First-principles data

With rev-vdW-DF2//r²SCAN+rVV10, we obtain for the reaction [C6H5O3P]H* + HfCl4 → [C6H5O3P]HfCl3* + HCl at a full inhibitor layer of phenylphosphonic acid (bound by PhPO3H2 + OH* → PC6H6O3* + H2O; 3.4 per nm²), less one molecule per cell, on a-SiO2 with an OH site density of 4.1 sites/nm² (surface cell area 1.45 nm²) (remark: not checked against measurements; from a constrained structure, not a true saddle; one patch of a glass that a learned potential made; the constraint may raise the top; the products lie above the transition state; the slab has a lower form) an ETS − E(separated reactants) of -1.30 eV.
Calculations on the reaction HfCp(NMe2)3 → Hf(C5H5)(NMe2)2* + NMe2* (HfCp(NMe2)3 = (cyclopentadienyl)tris(dimethylamido)hafnium) on OH-terminated monoclinic HfO2(-111) (2.3 terminal and 2.3 bridging OH nm⁻²) (surface cell area 1.31 nm²) with r²SCAN+rVV10 (remark: not checked against measurements) yield an E(adsorbed products) − E(separated reactants), with the surface annealed of -2.38 eV.
Calculations on the reaction HfCp(NMe2)3 → Hf(C5H5)(NMe2)2* + NMe2* (HfCp(NMe2)3 = (cyclopentadienyl)tris(dimethylamido)hafnium) at a full inhibitor layer of thiophene (bound by thiophene → C4H3S* + ½ H2; 4.7 per nm²) on clean Cu(111) (10 Pa gas pressure, 1.48 nm² cell) with transition-state theory on rev-vdW-DF2//r²SCAN+rVV10 (remark: not checked against measurements; from a constrained structure, not a true saddle; the final products' energy is unknown; the inhibitors move aside, over an unknown barrier; with estimated vibrations) yield a common logarithm of the net per-site reaction rate in s⁻¹ at 150 °C, competition from other reactions ignored of -43.2, a common logarithm of the net per-site reaction rate in s⁻¹ at 250 °C, competition from other reactions ignored of -36.0 and a common logarithm of the net per-site reaction rate in s⁻¹ at 350 °C, competition from other reactions ignored of -31.1.
Calculations on the reaction MoO2Br* + H2 → MoHO2* + HBr on TiN(111), with a full layer of O in the places of the next N, and H on one O in three, carrying the product of O-H* + MoO2Br2 → O-MoO2Br* + HBr (0.93 nm² cell) with optB88-vdW//r²SCAN+rVV10 (remark: not checked against measurements; a lower path may exist; a structure isn't fully relaxed) yield an ETS − E(separated reactants) of 1.68 eV.
Calculations on the reaction Zr(NMe2)4 → C8H23N4Zr* + H* (by C-H scission; Zr(NMe2)4 = tetrakis(dimethylamido)zirconium) at a full inhibitor layer of aniline (bound by aniline → C6H6N* + ½ H2; 2.7 per nm²) on clean W(110) (surface cell area 1.48 nm²) with rev-vdW-DF2//r²SCAN+rVV10 (remark: not checked against measurements; an unconfirmed saddle) yield an ETS − E(separated reactants) of 0.33 eV, an activation barrier from the adsorbed state of 1.18 eV and an ETS(inhibited) − ETS(uninhibited), each at its best site of 3.54 eV.
With transition-state theory on r²SCAN+rVV10, we obtain for the reaction [C4H10Si]* + Ru(tmm)(CO)3 → [C4H10Si]Ru(tmm)(CO)2* + CO (Ru(tmm)(CO)3 = tricarbonyl(trimethylenemethane)ruthenium) at a full inhibitor layer of butylsilane (bound by SiH3(nBu) → SiC4H10* + H2; 6.3 per nm²) on clean Ru(0001) (10 Pa gas pressure, 1.57 nm² cell) (remark: not checked against measurements; from a constrained structure, not a true saddle; the reference layer relaxed to a lower form; with estimated vibrations) a log10 of the prefactor of the reaction from the adsorbed state in s⁻¹ at 250 °C of 12.5 and a log10 of the forward rate constant from the adsorbed state (s⁻¹) at 250 °C of -79.0.